DFT results

compound, space group, case, functional, remark, result
Ga3AlAs2Sb2, Pmm2, "neutral vacant As site (next to 2 Al and 2 Ga), 32 atoms per supercell", PBE+D3(BJ), -, calculated HOMO-LUMO gap 0.000 eV
carbon (C), -, "substitutional Si in a sheet, with 3.12% silicon", GFN1-xTB (tight binding), -, calculated HOMO-LUMO gap 0.052 eV
HfSnMoS6, -, "Sb incorporated on the Sn sublattice in a sheet, 1 in every 4 substituted", PBE, -, calculated HOMO-LUMO gap 0.000 eV; calculated max. energy gap near EF 0.335 eV
MoSSe, P-6m2, "As substituting for Se (site 1 of 2), 1 in 12", PBE0, -, calculated HOMO-LUMO gap 0.000 eV
In5GaAlN7, Cm, "As incorporated on the N sublattice (site 2 of 7), 1 in every 21 substituted", r²SCAN+D3(BJ)-ATM, -, calculated HOMO-LUMO gap 0.000 eV
Li2FeCoO4, R-3m, -, PBEsol0, -, calculated HOMO-LUMO gap 4.304 eV; maximum local spin moment 0.915 μB
Sn2STe, R-3m, -, HSE06, -, calculated HOMO-LUMO gap 0.000 eV
TiSi5C6, P3m1, "neutral antisite Si on the C sublattice (site 4 of 6), 48 atoms per supercell", PBE, -, calculated HOMO-LUMO gap 0.000 eV
KLiMnO2, C2/m, "neutral vacant O site (5-fold site), 30 atoms per supercell", LDA, "doubtful: the moment doesn't fit the electron count, so bands are partly filled on this k-mesh", calculated HOMO-LUMO gap 0.000 eV
HfSSe, P3m1, "Te incorporated on the Se sublattice (site 1 of 3), 1 in every 12 substituted", r2SCAN, -, calculated HOMO-LUMO gap 0.190 eV
InAlSb2, R3m, "Pb incorporated on the In sublattice, 1 in every 7 substituted", PBE, -, calculated HOMO-LUMO gap 0.000 eV
Y3Sc4InN8, Pmmm, -, LDA, -, calculated HOMO-LUMO gap 0.141 eV
Zr3Si3N8, R3, "neutral vacant N site (next to 2 Si), 28 atoms per supercell", HSE06@PBE, -, calculated HOMO-LUMO gap 0.870 eV; net spin magnetization integrated over the cell 1 μB; maximum local spin moment 0.101 μB
Sn2Si3Ge5, R3m, -, PBEsol, -, calculated HOMO-LUMO gap 0.000 eV
SnMoS4, P-6m2, +2.4% biaxial strain in the (0001) plane, rev-vdW-DF2, -, calculated HOMO-LUMO gap 0.000 eV
Sn3Ge2SiN8, Imm2, "Bi substituting for Ge, 1 in 4", PBE, -, calculated HOMO-LUMO gap 0.000 eV